Simulation summary

Q: What does r2SCAN+U give for orthorhombic FeAlF$_5$ [Immm, orthorhombic] (gap: HSE06, wavelength: 589, thickness: 500)?
A: The theoretical Kane energy E$_P$ of the lowest direct interband transition is 0.00 eV.

Task: estimate the r2SCAN+U result for orthorhombic YMoO$_3$ [Pnma, orthorhombic] (gap: HSE06, wavelength: 589, thickness: 500).
Answer: theoretical Kane energy E$_P$ of the lowest direct interband transition 0.16 eV

Q: What does r2SCAN meta-GGA give for triclinic Hf$_{15}$SiO$_{32}$ [P1, triclinic] (gap: HSE06, wavelength: 589, thickness: 500)?
A: The theoretical Kane energy E$_P$ of the lowest direct interband transition is 0.11 eV.

Task: estimate the r2SCAN meta-GGA result for orthorhombic KCuHfS$_3$ [Cmcm, orthorhombic] (gap: HSE06, wavelength: 589, thickness: 500).
Answer: theoretical Kane energy E$_P$ of the lowest direct interband transition 0.13 eV

Q: What does r2SCAN meta-GGA give for tetragonal Sr$_2$AlO$_3$F [P4/nmm, tetragonal] (gap: HSE06, wavelength: 589, thickness: 500)?
A: The theoretical Kane energy E$_P$ of the lowest direct interband transition is 0.00 eV.

Q: What does r2SCAN meta-GGA give for triclinic Li$_4$P$_2$O$_7$ (lithium pyrophosphate) [P$\bar{1}$, triclinic] (gap: G0W0, wavelength: 150, thickness: 500)?
A: The theoretical Kane energy E$_P$ of the lowest direct interband transition is 0.05 eV.